Q: What does SOGGA give for a neutral P vacancy in orthorhombic HfCoP (Pnma) (24-site supercell, all Δμ = 0 relative to the elemental phases) (remark: doubtful: it includes the strain energy of another functional's geometry)?
A: The formation energy E$_f$ is 5.05 eV.

Q: What does HSE06 give for neutral antisite Mo on the W sublattice in cubic NbWMo$_2$ (Fm$\bar{3}$m) (32-site supercell, all Δμ = 0 relative to the elemental phases) (remark: doubtful: it includes the strain energy of another functional's geometry)?
A: The formation energy E$_f$ is 0.10 eV.